Calculated properties

Formula & Symmetry & Case & Method & Remark & Result \\
\hline
Si$_{46}$N$_{32}$C$_{26}$H$_{28}$ model of a-SiCN:H at 21 at% H & - & reaction Si-N + HF → Si-F + H-N of one molecule with one Si-N bond, one representative scissile bond of 1.79 Å making angles of 116° and 120° at N, first shells: 3 N and 1 C around the attacked Si, 3 Si around the leaving N & PBE0-D3(BJ) on r2SCAN+rVV10 geometries & the same calculation in r2SCAN+rVV10 missed its lab check on reaction energies; the glass is a bond-switching model; this glass's gap and easiest reactions may be those of defects; the attacked bond doesn't fully break & reaction energy (from the free gas and the empty glass, negative if favourable) -0.19 eV \\
one P atom replacing one Si atom 4.4 Å under the Si-terminated (111) face of TiSi$_2$ in the C54 structure & - & indices refer to a cell with a < b < c & r2SCAN+rVV10 on rescaled rev-vdW-DF2 geometries & the same calculation in rev-vdW-DF2 missed its lab check on pure metals; the clean surface is partly reconstructed & substitution energy (P taken from gaseous PH3 minus 3/2 H2, Si returned to solid Si) -0.49 eV \\
Sc-substituted AlN in the zinc blende structure, with a Sc cation site fraction of 33.3% & - & 0 GPa, Al$_{32}$Sc$_{16}$N$_{48}$ quasirandom supercell, single configuration & r2SCAN+rVV10 & - & lattice constant a 4.531 Å \\
gas-phase ion-pair formation e⁻ + AlMeCl → AlMe⁺ + Cl⁻ + e⁻ & - & - & B2GP-PLYP-D3(BJ)//ωB97X-D3(BJ) & not checked against measurements & thermochemical threshold energy at 0 K 7.78 eV \\
LaMg$_2$Ni & Cmcm & r2SCAN cell and atomic positions, with b > c > a & r2SCAN + Boltzmann transport with a constant mean free path & not checked against measurements & transverse orbital magnetoresistance Δρ/ρ (averaged over three axes, with field times mean free path at 100 T nm) 3.4 %; transverse orbital magnetoresistance Δρ/ρ (averaged over three axes, with field times mean free path at 1000 T nm) 83 %; longitudinal orbital magnetoresistance Δρ/ρ (averaged over three axes, with field times mean free path at 100 T nm) 1.8 %; longitudinal orbital magnetoresistance Δρ/ρ (averaged over three axes, with field times mean free path at 1000 T nm) 32 % \\
isolated neutral Mg–Br atom pair & - & best candidate found for the electronic ground state & scalar-relativistic r2SCAN & the basis may hold a barely bound electron too tightly & energy of the next electron configuration found above the lowest (0.6 Å apart) 0.23 eV \\
O dangling bond (backed by one Si) near the interface of SiO2 on the polar faces of 4H-SiC & - & 3.3 Å into the amorphous SiO2 from interface 1, the Si face, (0001), of 4H-SiC against SiO2, total charge 0, reaction: O-H → bare O + H on a nearby anion & HISS & one path at one site in one model; the products have a lower arrangement; not checked against measurements & reverse barrier 0.06 eV; reaction energy (final less initial state) 2.73 eV \\
amorphous Ta$_2$O$_5$ with 4.7 OH/nm² & - & trimethoxy(propyl)silane adsorbed, 1.27 nm² periodic slab model & optB88-vdW//r2SCAN+rVV10 & not checked against measurements; one patch of a glass that a learned potential made; the slab has a lower form & molecular adsorption energy (negative if bound) -1.71 eV \\
pristine aluminum (111) substrate & - & C atom (in C2H5Zn; bonded to 3 H and C) of reacted ZnEt2 (split into C2H5Zn (on Al) and C2H5 (on Al)), adsorbed at a surface density of 0.91 × 10¹⁴ per cm² & PBEsol ΔSCF on r2SCAN+rVV10 geometries & its lab check passed, but had no case like this; other products may be lower; a charge-transfer final state, so the main line may lie higher & core-level C 1s binding energy (from the Fermi level, calibrated to one measured line) 284.59 eV \\
the gas-phase reaction CH3CH2CH2CH3 → 2 C2H5 & - & - & a collision-limit estimate on PBE0-D3(BJ) with Lindemann falloff & not checked against measurements & log10 of an upper bound on the rate constant in s⁻¹ (300 °C, in 100 Pa of N2) -11.4 \\
gaseous Re(OMe)⁻ & - & anion of: methoxorhenium & ωB97M-V//ωB97X-D3(BJ) & - & ground-state spin multiplicity 6 \\
TiAl & P4/mmm & H bound to the Al vacancy & r²SCAN & not checked against measurements; run without spin, though r2SCAN would give the crystal moments & log10 of the vacancies per host atom needed to trap half of the H (100 °C) -9.7; log10 of the vacancies per host atom needed to trap half of the H (400 °C) -5.6; log10 of the vacancies per host atom needed to trap half of the H (800 °C) -3.7 \\
a 6-atom Al cluster on monolayer WSe2 & - & lowest form found, unreacted with the surface & GGA-PBEsol & the same calculation in r2SCAN+rVV10 missed its lab check & binding energy per atom against isolated adatoms (positive if bound) 1.22 eV; energy to detach one atom as an isolated adatom 2.30 eV; energy per atom relative to the bulk metal 1.34 eV; binding energy per atom against free atoms (positive if bound) 2.47 eV; energy to split into adsorbed clusters of 4 and 2 atoms 3.08 eV; energy to split into adsorbed clusters of 3 and 3 atoms 3.78 eV \\
the reaction SiOH* → OH* + Si* on Ru(10-11) & - & - & r2SCAN+rVV10//rev-vdW-DF2 & the same calculation in rev-vdW-DF2 missed its lab check & activation barrier from the adsorbed reactant 1.33 eV \\
amorphous InGaZnO4 of low density (5.24 g/cm³) & - & O atom (of those within 4 Å) whose 1s level changes most at an O vacancy (charge 0) & LAK with a full core hole on r2SCAN geometries & such values missed their lab check; a learned potential made the glass; some sites include a lasting rearrangement of the glass & shift of the onset of the O K-edge absorption (relative to the same atom without the defect, mean over 17 sites) -0.21 eV; shift of the onset of the O K-edge absorption (relative to the same atom without the defect, lowest of 17 sites) -0.74 eV; shift of the onset of the O K-edge absorption (relative to the same atom without the defect, highest of 17 sites) 0.64 eV; scatter (1σ) of the shift of the onset of the O K-edge absorption (over 17 sites) 0.35 eV; shift of the onset of the O K-edge absorption (relative to the same atom without the defect, mean over the 4 sites where it's bonded to 1 In and 2 Ga) -0.07 eV; shift of the onset of the O K-edge absorption (relative to the same atom without the defect, mean over the 3 sites where it's bonded to 1 In, 1 Ga and 1 Zn) -0.17 eV \\
[Co(H$_2$O)$_6$]²⁺ + C$_5$H$_5$N ⇌ [Co(C$_5$H$_5$N)(H$_2$O)$_5$]²⁺ + H$_2$O in water & - & ligand, in any protonation state: pyridine & PBE0-D3(BJ)/SMD//B3LYP-D4 with 12 explicit outer waters & the same calculation in ωB97M-V/SMD missed its lab check; the method's mean absolute error on like measurements is 2.2 log units & log10 of the binding constant at 25 °C 5.6 \\
thermal ALD of RhSi on Si-terminated MnP-type RhSi(011) (b < a < c) using Rh(CH$_2$CHCH$_2$)(CO)$_2$ followed by SiH$_2$I$_2$ & - & doses: 10 Pa for 2 s then 100 Pa for 10 s, with 5 s purges & a mean-field microkinetic model on r2SCAN+rVV10//rev-vdW-DF2 (worse than guessing on published processes) & this model missed its lab check; growth from the precursor alone may be false; the model has no sink for the precursor's carbon, so any that stays limits growth & lowest temperature of the ALD window (scanned from 50 to 400 °C) 275 °C \\
HF adsorbed on bare α-quartz SiO$_2$(0001) with siloxane-bridge termination & - & non-dissociative adsorption, θ = 0.70 nm⁻² & r2SCAN+rVV10 & - & net Bader charge on the adsorbate -0.02 e; vacuum level shift on adsorption 0.43 eV \\
N_O near the a-Al$_2$O$_3$/a-InGaZnO$_4$ interface & - & 6.5 Å from interface 1 on the amorphous InGaZnO$_4$ side & HSE & one site in one model; a metastable level; this method missed its lab check & transition level above valence band of amorphous InGaZnO4 (0/-1) 1.49 eV \\
bare Mo(110) & - & ordered monolayer of the phosphonic acid C12H24F3O3P (R-PO(OH)2 → RPO3H* + ½ H2, R = 12,12,12-trifluorododecyl), 3.58 molecules per nm², 1 per cell & r2SCAN+rVV10 on rev-vdW-DF2 geometries & this kind of calculation missed its lab check; such changes were mostly too negative & change in work function on coating -0.96 eV \\
fluorinated MgO(111), with 13.1 bridging F per nm², after replacing 1.1 O per nm² by 2 F each & - & reaction O(surface) + 2 HF(g) → 2 F(surface) + H2O(g), 0.92 nm² cell & RPBE//r2SCAN+rVV10 & not checked against measurements; a rebuilt layer, which a real surface needn't reach & mean reaction energy (from zero up to this coverage) -0.49 eV \\
amorphous oxide with a metal composition of In:Ga:Zn = 4:1:1 & - & In atom (bonded to 6 O at 2.12 to 2.46 Å), melt-quench model no. 2, without defects & HSE06 on r2SCAN geometries & such values missed their lab check, which had only other elements; a learned potential made the glass & quadrupole coupling C_Q of ¹¹⁵In 297 MHz \\
short-circuited Pt(111)/ZrO$_2$(001)/Pt(111) capacitor with a polar Pca2_1 film & - & single-domain film of 8 cation layers, sharp interfaces, fcc Pt electrodes strained to the film lattice, P relative to cubic fluorite & TASK on r2SCAN+rVV10 geometries & the same calculation in r2SCAN+rVV10 missed its lab check; the electrode is strained by up to 5.3%; an electrode reconstructed; includes any change in the interface's bonding & change in the electron barrier on polarization switching (pointing away from the electrode minus toward it) -0.11 eV \\
orthorhombic Ta$_3$N$_5$ & - & $\mathrm{Cu_{i}}$ defect & HSE & a lower state may be missing; a charge may not be stable; a further charge may be stable; this method missed its lab check & highest stable charge 3 e \\